Relaxed structures from a DFT study of these cases:
- AlCl3 adsorbed on a full inhibitor layer of butanethiol (bound by BuSH → C4H9S* + ½ H2; 6.1 per nm²) on bare W(110)
- the reaction AlCl3 → AlCl2* + Cl* at a full inhibitor layer of butanethiol (bound by BuSH → C4H9S* + ½ H2; 6.1 per nm²) on bare W(110)
- the reaction [C4H9S]* + AlCl3 → Cl* + [C4H9S]AlCl2* at a full inhibitor layer of butanethiol (bound by BuSH → C4H9S* + ½ H2; 6.1 per nm²) on bare W(110)
- AlCl3 adsorbed on a full inhibitor layer of butanethiol (bound by BuSH → C4H9S* + ½ H2; 6.1 per nm²), less one molecule per cell, on bare W(110)
- the reaction [C4H9S]* + AlCl3 → Cl* + [C4H9S]AlCl2* at a full inhibitor layer of butanethiol (bound by BuSH → C4H9S* + ½ H2; 6.1 per nm²), less one molecule per cell, on bare W(110)
- the reaction AlCl3 → AlCl2* + Cl* at a full inhibitor layer of butanethiol (bound by BuSH → C4H9S* + ½ H2; 6.1 per nm²), less one molecule per cell, on bare W(110)
- the reaction AlCl3 → AlCl3* (between the inhibitors) at a full inhibitor layer of butanethiol (bound by BuSH → C4H9S* + ½ H2; 6.1 per nm²), less one molecule per cell, on bare W(110)

They can include metastable forms and reference structures, such as a clean host or a free molecule. Learned potentials proposed many of the starting structures, and made any amorphous part.

A slab (C36H81S9W84), relaxed in r2SCAN+rVV10 with the first 42 atoms held:
210
Lattice="12.9382 0 0 -5.9863 11.47 0 0 0 27.5" pbc="T T F"
W 3.862 0.273 6
W 11.586 0.819 6
W 6.373 1.365 6
W 1.159 1.912 6
W 8.883 2.458 6
W 3.669 3.004 6
W -1.545 3.55 6
W 6.179 4.096 6
W 0.965 4.643 6
W 8.69 5.189 6
W 3.476 5.735 6
W -1.738 6.281 6
W 5.986 6.827 6
W 0.772 7.374 6
W 8.497 7.92 6
W 3.283 8.466 6
W -1.931 9.012 6
W 5.793 9.558 6
W 0.579 10.104 6
W -4.635 10.651 6
W 3.09 11.197 6
W 0 0 8.235
W 7.724 0.546 8.235
W 2.51 1.092 8.235
W 10.235 1.639 8.235
W 5.021 2.185 8.235
W -0.193 2.731 8.235
W 7.531 3.277 8.235
W 2.317 3.823 8.235
W 10.042 4.37 8.235
W 4.828 4.916 8.235
W -0.386 5.462 8.235
W 7.338 6.008 8.235
W 2.124 6.554 8.235
W -3.09 7.101 8.235
W 4.635 7.647 8.235
W -0.579 8.193 8.235
W 7.145 8.739 8.235
W 1.931 9.285 8.235
W -3.283 9.832 8.235
W 4.441 10.378 8.235
W -0.772 10.924 8.235
W 3.676 3.006 10.442
W -1.742 6.284 10.443
W 3.875 0.28 10.481
W 11.589 0.821 10.477
W 6.376 1.363 10.47
W 1.168 1.91 10.486
W 8.876 2.467 10.457
W -1.545 3.557 10.484
W 6.167 4.089 10.478
W 0.97 4.64 10.492
W 8.696 5.203 10.479
W 3.474 5.732 10.489
W 5.993 6.84 10.456
W 0.75 7.357 10.474
W 8.492 7.925 10.47
W 3.275 8.458 10.465
W -1.935 8.996 10.484
W 5.788 9.58 10.465
W 0.587 10.101 10.463
W -4.627 10.647 10.465
W 3.116 11.214 10.455
W 7.729 0.516 12.618
W 2.522 1.116 12.626
W -0.211 2.708 12.608
W 10.058 4.376 12.627
W 4.87 4.943 12.63
W -0.568 8.222 12.648
W 7.09 8.723 12.618
W 1.895 9.29 12.599
W 4.378 10.306 12.609
W 7.561 3.301 12.65
W 2.361 3.807 12.738
W -0.401 5.479 12.74
W 7.298 5.944 12.658
W 2.143 6.588 12.668
W 4.619 7.651 12.704
W -3.266 9.864 12.657
W -0.809 10.852 12.673
W 10.217 1.648 12.763
W 5.018 2.177 12.761
W -3.09 7.09 12.751
W -5.953 11.466 12.792
S 11.179 0.145 14.404
S 6.158 0.746 14.394
S 0.629 4.036 14.435
S 8.039 7.456 14.392
S 9.144 3.083 14.527
S -4.191 11.189 14.522
S 4.161 3.613 14.581
S -1.451 6.902 14.578
S 3.329 7.133 14.757
H 1.93 9.091 15.158
H 2.912 1.519 15.74
H -0.129 8.634 15.72
C 2.775 8.639 15.702
H 3.6 9.355 15.68
H 5.093 5.531 15.767
H -1.869 8.914 15.824
H 6.122 4.092 15.893
H 9.488 5.071 15.851
C 2.186 0.755 16.033
H 10.83 3.924 16.021
C 9.74 4.024 16.033
C 5.097 4.462 15.981
C -1.085 8.164 15.954
C 11.016 0.597 16.172
C 6.084 1.167 16.188
H 1.236 1.253 16.233
H 11.367 1.632 16.224
C 0.651 4.69 16.17
H -0.277 5.258 16.229
H 1.493 5.389 16.153
C 8.472 7.716 16.166
H -4.295 8.795 16.217
H 9.934 0.591 16.335
H 6.573 2.141 16.252
H -3.514 7.207 16.301
H 5.024 1.285 16.42
H 1.798 11.455 16.749
H 6.47 7.662 16.975
H 5.462 10.134 17.014
H 0.252 10.669 17.017
H -2.321 11.01 17.015
H 6.83 11.229 16.999
C 6.756 0.16 17.09
H 1.774 7.346 17.092
C 2.372 8.263 17.12
H -0.057 2.96 17.243
H 1.694 3.141 17.243
H 7.377 6.167 17.173
C 7.464 7.259 17.198
C 5.75 11.18 17.163
C -3.333 11.385 17.205
C 9.12 3.486 17.306
H 8.036 3.648 17.275
C 0.755 3.696 17.305
C 4.433 4.131 17.301
H 3.452 4.619 17.334
C -1.098 7.506 17.322
H -3.97 10.498 17.301
H 9.267 2.402 17.361
H 4.245 3.053 17.357
H -1.869 6.724 17.365
H -0.151 6.994 17.493
H 1.717 9.04 17.532
H 4.217 7.302 17.641
C 3.549 8.06 18.064
H 4.127 8.989 18.111
H -2.327 8.943 18.334
H 3.201 1.604 18.429
H 6.262 4.143 18.428
H -0.625 9.324 18.36
C 2.6 0.693 18.517
C 6.757 0.671 18.531
H 10.79 4.019 18.542
C 5.252 4.561 18.51
H 9.502 5.209 18.542
H 5.371 5.646 18.491
C -1.335 8.498 18.452
C 11.393 0.169 18.58
H 7.299 1.622 18.561
C 9.7 4.13 18.561
C 0.678 4.438 18.64
C 7.946 7.734 18.572
H 7.921 8.829 18.584
H 10.304 0.14 18.703
H 1.57 1.032 18.67
H 11.674 1.224 18.685
H -0.232 5.046 18.661
H 1.51 5.15 18.686
H 9 7.459 18.686
H 5.728 0.906 18.827
H 2.385 10.863 19.219
H 2.564 6.718 19.455
C 3.113 7.662 19.468
C 1.385 11.174 19.534
H 5.764 9.771 19.621
H 0.783 10.268 19.639
H 7.155 10.854 19.595
H -1.879 11.073 19.642
H 6.103 7.423 19.677
C 6.066 10.819 19.678
C -2.927 11.367 19.731
H -0.116 2.818 19.849
C 9.151 3.523 19.846
C 4.631 4.133 19.832
H 7.266 6.107 19.834
C 7.167 7.192 19.76
C -1.202 7.859 19.826
H 9.378 2.454 19.897
H 1.641 2.967 19.917
H 4.574 3.043 19.905
C 0.711 3.535 19.865
H 8.065 3.631 19.904
H 3.615 4.523 19.933
H -1.896 7.019 19.939
H 2.452 8.419 19.9
H -3.51 10.449 19.85
H -0.191 7.47 19.978
H 3.961 7.538 20.145
H 7.46 0.159 20.523
H 2.951 0.481 20.648
H -1.412 8.573 20.626
H 9.581 3.998 20.73
H 5.211 4.494 20.684
H 7.53 7.627 20.694
H 5.796 11.192 20.668
H 0.625 4.118 20.784

A slab (AlC36Cl3H81S9W84), relaxed in r2SCAN+rVV10 with the first 42 atoms held:
214
Lattice="12.9382 0 0 -5.9863 11.47 0 0 0 30" pbc="T T F"
W 3.862 0.273 6
W 11.586 0.819 6
W 6.373 1.365 6
W 1.159 1.912 6
W 8.883 2.458 6
W 3.669 3.004 6
W -1.545 3.55 6
W 6.179 4.096 6
W 0.965 4.643 6
W 8.69 5.189 6
W 3.476 5.735 6
W -1.738 6.281 6
W 5.986 6.827 6
W 0.772 7.374 6
W 8.497 7.92 6
W 3.283 8.466 6
W -1.931 9.012 6
W 5.793 9.558 6
W 0.579 10.104 6
W -4.635 10.651 6
W 3.09 11.197 6
W 0 0 8.235
W 7.724 0.546 8.235
W 2.51 1.092 8.235
W 10.235 1.639 8.235
W 5.021 2.185 8.235
W -0.193 2.731 8.235
W 7.531 3.277 8.235
W 2.317 3.823 8.235
W 10.042 4.37 8.235
W 4.828 4.916 8.235
W -0.386 5.462 8.235
W 7.338 6.008 8.235
W 2.124 6.554 8.235
W -3.09 7.101 8.235
W 4.635 7.647 8.235
W -0.579 8.193 8.235
W 7.145 8.739 8.235
W 1.931 9.285 8.235
W -3.283 9.832 8.235
W 4.441 10.378 8.235
W -0.772 10.924 8.235
W 3.691 3.007 10.446
W -1.753 6.286 10.426
W 5.806 9.585 10.436
W 3.878 0.279 10.472
W 11.597 0.833 10.535
W 6.37 1.371 10.451
W 1.148 1.895 10.497
W 8.869 2.451 10.466
W -1.55 3.542 10.487
W 6.156 4.078 10.479
W 0.97 4.654 10.465
W 8.692 5.205 10.477
W 3.471 5.725 10.496
W 5.988 6.823 10.45
W 0.77 7.366 10.47
W 8.494 7.918 10.471
W 3.264 8.46 10.456
W -1.943 8.987 10.478
W 0.588 10.101 10.464
W -4.639 10.639 10.491
W 3.101 11.202 10.453
W 4.628 7.629 12.548
W 7.707 0.555 12.638
W 2.558 1.118 12.611
W 2.35 3.735 12.617
W 10.04 4.392 12.62
W -0.469 5.468 12.614
W 7.261 5.948 12.601
W -0.585 8.208 12.648
W 4.456 10.302 12.607
W -0.806 10.821 12.616
W -0.142 2.836 12.687
W 7.551 3.304 12.65
W 2.118 6.494 12.715
W 7.078 8.723 12.679
W 1.895 9.243 12.662
W -3.284 9.844 12.654
W 10.191 1.62 12.777
W 5.078 2.16 12.811
W 4.816 4.894 12.781
W -3.091 7.101 12.8
W -5.923 11.462 12.921
S 6.107 0.633 14.425
S 11.947 1.561 14.449
S 1.001 4.718 14.395
S 8.067 7.338 14.429
S 3.855 6.595 14.525
S 9.065 3.259 14.586
S -1.443 7.105 14.643
Cl 5.955 9.962 14.588
Al 2.942 10.986 14.637
S -3.97 11.208 14.561
S 4.279 3.471 14.734
Cl 1.726 9.108 15.239
H 4.165 8.658 15.719
H 3.759 0.717 15.845
H 9.108 5.356 15.776
H -2.07 9.07 15.932
H 6.358 3.577 16.031
C 9.52 4.379 16.023
H 10.608 4.462 15.982
H 5.549 5.136 15.964
H 5.494 7.526 15.97
C 4.411 7.638 15.989
C 2.712 0.547 16.089
H 2.226 1.526 16.139
C 5.392 4.07 16.13
C 1.342 5.352 16.149
H 2.429 5.395 16.142
H 0.945 6.369 16.124
C -1.367 8.255 16.109
H -0.368 8.684 16.078
H 7.463 8.94 16.096
C 6.257 1.036 16.244
C 11.852 2.034 16.216
C 8.123 8.077 16.152
H -3.796 8.446 16.222
H 7.194 1.596 16.28
H -0.582 2.993 16.253
H 5.433 1.721 16.404
H 10.783 2.169 16.355
Cl 3.457 11.464 16.693
H 12.126 0.025 16.918
H 0.95 10.613 17.032
C -0.54 1.041 17.215
H 0.544 1.098 17.23
H 9.042 2.724 17.319
H 1.242 3.534 17.294
C 9.018 3.82 17.346
H -0.244 4.487 17.329
C 0.847 4.557 17.334
H -1.069 6.51 17.314
H 6.742 6.84 17.271
C 7.764 7.218 17.346
H 2.721 7.301 17.256
C 3.81 7.297 17.332
H -2.767 10.343 17.333
H -0.739 10.956 17.345
C 0.254 11.408 17.286
C 4.686 3.795 17.447
H 8.408 6.341 17.414
C -1.578 7.477 17.394
H -4.45 10.791 17.434
C -3.44 11.203 17.363
H 4.366 2.75 17.492
H 7.968 4.094 17.472
H 3.751 4.363 17.472
H -2.634 7.235 17.531
H 4.113 6.294 17.645
H 3.859 9.293 18.108
H 3.789 1.111 18.445
H -2.071 3.994 18.418
C 4.217 8.304 18.405
H 5.307 8.374 18.447
H 7.514 1.189 18.475
H 10.773 1.503 18.537
H 0.038 8.345 18.503
H 7.292 8.958 18.529
C 6.649 0.537 18.639
C 2.847 0.579 18.6
C 11.847 1.32 18.614
C 9.822 4.288 18.557
H 5.885 5.138 18.635
C 1.279 5.217 18.646
H 2.361 5.353 18.645
H 9.827 5.381 18.612
C 7.913 8.06 18.617
C -1.046 8.219 18.614
H -1.456 9.231 18.624
H 2.08 1.358 18.692
H 6.406 3.469 18.681
C 5.518 4.107 18.685
H 0.856 6.225 18.691
H -3.994 8.424 18.683
H 5.851 1.179 19.027
H -0.645 2.238 19.009
H 5.593 10.736 19.221
H 1.848 10.327 19.299
C 12.085 0.167 19.577
C 1.04 10.958 19.676
H -5.776 11.411 19.671
H 9.302 2.621 19.848
H 2.577 7.899 19.767
C 3.67 7.941 19.779
H 1.332 3.432 19.876
C 9.295 3.714 19.866
H -0.21 4.288 19.932
C 0.873 4.424 19.879
H -1.009 6.501 19.945
H 6.506 6.99 19.878
C 7.552 7.305 19.888
C -1.37 7.532 19.934
H 0.198 10.309 19.924
H -2.139 10.644 19.918
C -3.045 11.253 19.896
C 4.75 3.892 19.983
H 8.265 4.031 20.048
H 3.873 4.54 20.04
H 8.166 6.408 20.001
H -3.894 10.577 20.021
H 4.397 2.86 20.063
H 4.032 6.961 20.105
H -2.449 7.501 20.107
H 3.966 8.673 20.534
H 11.705 0.395 20.575
H 1.382 11.426 20.602
H 9.899 4.039 20.717
H 2.972 0.445 20.764
H 1.188 4.932 20.794
H 7.703 7.927 20.773
H -0.914 8.053 20.779
H 5.374 4.098 20.855

A slab (AlC36Cl3H81S9W84), relaxed in r2SCAN+rVV10 with the first 42 atoms held:
214
Lattice="12.9382 0 0 -5.9863 11.47 0 0 0 30" pbc="T T F"
W 3.862 0.273 6
W 11.586 0.819 6
W 6.373 1.365 6
W 1.159 1.912 6
W 8.883 2.458 6
W 3.669 3.004 6
W -1.545 3.55 6
W 6.179 4.096 6
W 0.965 4.643 6
W 8.69 5.189 6
W 3.476 5.735 6
W -1.738 6.281 6
W 5.986 6.827 6
W 0.772 7.374 6
W 8.497 7.92 6
W 3.283 8.466 6
W -1.931 9.012 6
W 5.793 9.558 6
W 0.579 10.104 6
W -4.635 10.651 6
W 3.09 11.197 6
W 0 0 8.235
W 7.724 0.546 8.235
W 2.51 1.092 8.235
W 10.235 1.639 8.235
W 5.021 2.185 8.235
W -0.193 2.731 8.235
W 7.531 3.277 8.235
W 2.317 3.823 8.235
W 10.042 4.37 8.235
W 4.828 4.916 8.235
W -0.386 5.462 8.235
W 7.338 6.008 8.235
W 2.124 6.554 8.235
W -3.09 7.101 8.235
W 4.635 7.647 8.235
W -0.579 8.193 8.235
W 7.145 8.739 8.235
W 1.931 9.285 8.235
W -3.283 9.832 8.235
W 4.441 10.378 8.235
W -0.772 10.924 8.235
W 6.369 1.353 10.443
W 3.697 2.993 10.442
W -1.751 6.3 10.426
W 5.988 6.819 10.448
W 5.8 9.584 10.437
W 3.861 0.261 10.461
W 1.141 1.891 10.496
W 8.874 2.453 10.467
W -1.559 3.53 10.504
W 6.169 4.082 10.45
W 0.979 4.659 10.476
W 8.697 5.207 10.471
W 3.473 5.722 10.492
W 0.77 7.366 10.5
W 8.492 7.922 10.459
W 3.257 8.44 10.459
W -1.931 8.993 10.494
W 0.569 10.09 10.468
W -4.643 10.636 10.486
W 3.095 11.218 10.453
W 11.596 0.828 10.553
W 4.63 7.622 12.545
W 7.664 0.582 12.628
W 2.554 1.091 12.622
W 7.514 3.261 12.63
W 2.346 3.727 12.58
W 10.023 4.397 12.618
W -0.489 5.441 12.584
W 7.258 5.936 12.576
W 2.004 9.295 12.58
W -3.257 9.85 12.646
W 4.442 10.289 12.635
W 5.029 2.182 12.654
W -0.138 2.848 12.738
W -0.571 8.166 12.738
W 7.098 8.717 12.668
W -0.739 10.918 12.667
W 10.16 1.598 12.848
W 4.796 4.894 12.76
W -3.083 7.112 12.794
W -5.935 11.457 12.882
W 2.086 6.455 12.958
S 0.97 4.643 14.357
S 8.046 7.296 14.394
S 11.956 1.526 14.474
S 9.046 3.197 14.546
S 3.976 6.485 14.53
Cl 1.239 8.14 14.607
Cl 5.966 9.93 14.575
Al 2.948 11.006 14.623
S -3.97 11.166 14.576
S 4.493 3.359 14.727
S -1.586 7.033 14.7
S 0.582 11.206 14.776
H 3.819 0.735 15.731
H 6.051 4.984 15.673
H 9.212 5.249 15.784
H -1.065 9.152 15.818
H -2.245 4.312 15.887
H 4.616 8.337 15.937
C 2.789 0.55 16.033
H 6.594 3.347 16.001
C 5.724 3.997 16.004
C 9.609 4.255 15.982
H 2.287 1.518 16.094
H 5.544 1.523 16.073
C 7.823 7.992 16.103
H 6.758 8.196 16.149
C -1.64 8.273 16.116
H -4.6 8.954 16.065
C 6.398 0.872 16.233
H 7.304 1.481 16.223
C 0.687 4.926 16.177
C 4.365 7.306 16.179
H -2.679 8.57 16.231
H 10.587 1.643 16.344
C 11.667 1.745 16.281
H -0.399 4.98 16.261
H 1.07 5.937 16.311
H -1 2.778 16.497
H 5.264 6.778 16.505
Cl 3.425 10.768 16.729
H 6.186 11.221 16.897
H 2.362 3.88 17.04
H 2.456 7.896 16.964
H 0.87 2.98 17.093
C 12.334 0.779 17.228
C 1.288 3.983 17.195
H 4.12 4.673 17.227
H 7.758 6.168 17.235
H 0.472 0.947 17.25
H 9.218 2.59 17.297
C 9.153 3.683 17.311
C 4.991 4.022 17.334
H -3.632 6.988 17.313
C 8.228 7.154 17.293
C 3.305 7.274 17.258
H -0.008 7.475 17.264
H -2.562 10.415 17.304
C -3.287 11.23 17.327
H 8.096 3.913 17.445
H 2.932 6.258 17.407
H -1.5 6.58 17.43
C -1.092 7.597 17.363
H -4.272 10.762 17.426
C 6.305 0.072 17.525
H 4.586 3.024 17.538
H 0.961 10.661 17.452
H -0.699 11.173 17.657
H 3.827 1.286 18.34
H -1.93 3.966 18.339
H 6.165 5.503 18.357
H 4.341 8.785 18.369
C 2.946 0.665 18.53
H 7.606 1.495 18.468
C 9.951 4.203 18.501
C 5.79 4.492 18.543
H 9.888 5.293 18.54
H 6.69 8.024 18.51
H 10.653 0.876 18.551
C 11.741 0.962 18.625
H 2.109 1.362 18.609
C 0.984 4.54 18.591
C 3.883 7.811 18.568
C 7.773 7.873 18.566
H 8.21 8.877 18.581
C 6.733 0.894 18.742
H 6.666 3.855 18.678
H -0.086 4.761 18.66
H 1.48 5.51 18.69
C -1.388 8.329 18.667
H -2.456 8.563 18.72
H -0.867 9.289 18.665
H 4.686 7.151 18.91
H 5.945 1.607 19.009
H -0.992 1.977 18.98
H 2.003 8.574 19.315
H 6.057 10.396 19.29
C 6.273 11.414 19.628
H 2.442 3.372 19.697
H 4.067 5.078 19.731
C 2.838 7.961 19.663
H 1.987 10.895 19.724
H 0.402 0.029 19.756
H 9.573 2.526 19.827
H 0.807 2.722 19.772
C 1.388 3.646 19.754
C 9.496 3.616 19.831
C 4.975 4.478 19.828
C -2.853 11.393 19.847
C 7.096 0.037 19.948
H 7.706 6.136 19.868
H -1.495 6.566 19.93
C 8.122 7.145 19.856
H 0.093 7.323 19.893
C -0.979 7.53 19.897
H -1.908 10.849 19.859
H 8.456 3.872 20.043
H 2.436 6.991 19.968
H 9.202 7.057 19.986
H -3.648 10.662 20.016
H 4.673 3.459 20.084
H 0.298 10.83 20.226
H 11.797 0.078 20.608
H 3.256 8.438 20.552
H 3.136 0.614 20.693
H 10.103 3.992 20.658
H 1.225 4.156 20.707
H 5.548 4.874 20.671
H 7.727 7.68 20.723
H 7.328 0.652 20.82
H -1.213 8.067 20.819

A slab (C32ClH72S8W84), relaxed in r2SCAN+rVV10 with the first 42 atoms held:
197
Lattice="12.9382 0 0 -5.9863 11.47 0 0 0 30" pbc="T T F"
W 3.862 0.273 6
W 11.586 0.819 6
W 6.373 1.365 6
W 1.159 1.912 6
W 8.883 2.458 6
W 3.669 3.004 6
W -1.545 3.55 6
W 6.179 4.096 6
W 0.965 4.643 6
W 8.69 5.189 6
W 3.476 5.735 6
W -1.738 6.281 6
W 5.986 6.827 6
W 0.772 7.374 6
W 8.497 7.92 6
W 3.283 8.466 6
W -1.931 9.012 6
W 5.793 9.558 6
W 0.579 10.104 6
W -4.635 10.651 6
W 3.09 11.197 6
W 0 0 8.235
W 7.724 0.546 8.235
W 2.51 1.092 8.235
W 10.235 1.639 8.235
W 5.021 2.185 8.235
W -0.193 2.731 8.235
W 7.531 3.277 8.235
W 2.317 3.823 8.235
W 10.042 4.37 8.235
W 4.828 4.916 8.235
W -0.386 5.462 8.235
W 7.338 6.008 8.235
W 2.124 6.554 8.235
W -3.09 7.101 8.235
W 4.635 7.647 8.235
W -0.579 8.193 8.235
W 7.145 8.739 8.235
W 1.931 9.285 8.235
W -3.283 9.832 8.235
W 4.441 10.378 8.235
W -0.772 10.924 8.235
W 6.385 1.363 10.449
W 8.872 2.471 10.449
W 3.693 2.987 10.442
W -1.741 6.282 10.436
W 3.873 0.263 10.471
W 11.593 0.83 10.464
W 1.157 1.92 10.468
W -1.549 3.547 10.517
W 6.166 4.102 10.467
W 0.967 4.635 10.485
W 8.695 5.21 10.484
W 3.479 5.745 10.49
W 5.981 6.848 10.499
W 0.752 7.36 10.478
W 8.493 7.929 10.481
W 3.272 8.456 10.49
W -1.942 8.985 10.486
W 5.774 9.566 10.453
W 0.572 10.092 10.464
W -4.616 10.638 10.459
W 3.086 11.22 10.462
W 0.04 0.03 12.558
W 7.706 0.511 12.6
W 7.545 3.26 12.628
W 2.357 3.765 12.585
W 10.033 4.369 12.625
W 7.286 5.943 12.647
W 1.893 9.283 12.615
W 4.389 10.354 12.602
W -0.747 10.928 12.606
W 2.555 1.087 12.669
W 5.048 2.16 12.67
W 4.863 4.913 12.692
W -0.437 5.483 12.717
W 2.133 6.585 12.71
W -3.072 7.095 12.74
W -0.578 8.222 12.658
W 7.125 8.795 12.687
W -3.272 9.899 12.708
W 10.209 1.616 12.752
W -0.189 2.744 12.77
W 4.59 7.604 12.776
S 11.912 1.11 14.401
S 0.859 4.237 14.356
S 8.121 7.373 14.387
S 9.021 2.893 14.52
S -1.477 6.868 14.584
Cl 5.414 9.193 14.577
S 4.58 3.448 14.688
S 3.409 6.619 14.767
S -3.531 11.239 14.779
H 2.788 9.514 14.993
H -0.493 8.942 15.494
H -2.021 3.902 15.645
H 6.648 4.344 15.619
H 9.545 5.015 15.628
H -1.265 10.927 15.627
H 4.202 1.144 15.699
H 8.328 0.401 15.793
C 9.843 3.985 15.827
H 1.379 8.85 15.793
C 3.894 0.117 15.902
C -1.144 8.173 15.912
C 2.437 9.068 15.941
C 5.838 3.74 16.036
C 7.974 7.963 16.135
H -2.128 8.62 16.076
H -4.567 8.983 16.105
H 10.456 0.803 16.236
C 11.507 1.09 16.21
C 0.832 4.558 16.159
H 1.466 5.444 16.241
C 3.189 7.79 16.207
H 6.23 2.754 16.308
H 6.895 8.017 16.293
H -0.196 4.84 16.394
H 0.845 11.221 16.423
H 11.593 2.126 16.536
H 4.201 7.994 16.569
H 2.322 3.099 16.665
C 1.891 11.409 16.677
H 6.194 10.603 16.8
H 0.482 0.362 16.882
H 4.861 5.44 16.894
H 0.447 7.171 16.924
H 0.681 2.593 17.036
C 1.357 3.453 17.045
H 2.69 7.18 16.97
C 2.606 10.114 17.036
C 12.358 0.18 17.067
H -3.245 7.037 17.054
C -0.566 7.518 17.145
H 9.42 2.41 17.228
C 9.43 3.502 17.206
C 5.139 4.424 17.201
H 8.215 6.094 17.161
C 8.614 7.112 17.207
H 3.677 10.302 17.183
H 8.399 3.807 17.404
H 4.195 3.906 17.407
H -1.143 6.619 17.397
C -2.509 11.421 17.355
H 2.554 0.517 17.53
H 7.9 0.667 17.493
H -2.756 10.371 17.558
H 2.234 9.718 17.99
H -1.565 3.694 18.105
H -0.008 9.366 18.088
H -0.485 11.443 18.102
H 4.684 1.508 18.206
C 4.539 0.43 18.343
C 10.343 4.003 18.32
H 6.908 4.969 18.31
H -2.586 5.096 18.33
H 2.187 4.853 18.447
C -0.528 8.441 18.354
C 12.015 0.418 18.537
C 1.499 3.998 18.467
C 5.948 4.477 18.493
C 8.316 7.735 18.572
H -1.551 8.73 18.615
H -4.294 8.78 18.56
H 10.937 0.28 18.682
H 7.229 7.763 18.709
H -0.721 1.468 18.781
H 6.185 3.455 18.817
H 0.534 4.398 18.8
H 2.986 2.595 19.162
H 4.967 6.237 19.287
H 1.188 7.528 19.312
H 6.526 9.933 19.32
H -5.067 11.07 19.338
H 1.33 2.1 19.502
C 2.002 2.961 19.457
C 0.153 7.789 19.549
C 6.792 10.978 19.487
C 5.211 5.218 19.601
H 9.976 2.378 19.702
C 9.924 3.469 19.683
H -2.894 6.991 19.656
C 8.955 7.013 19.748
C 4.184 0.122 19.792
H 8.608 5.981 19.816
H -0.358 6.865 19.836
H 8.892 3.749 19.912
H 4.273 4.718 19.851
H -1.845 10.514 19.962
H 3.208 0.533 20.061
H 0.165 8.45 20.418
H 4.921 0.539 20.483
H 2.085 3.374 20.465
H 10.562 3.849 20.483
H 5.808 5.282 20.513
H 6.575 11.217 20.53
H 8.712 7.51 20.689
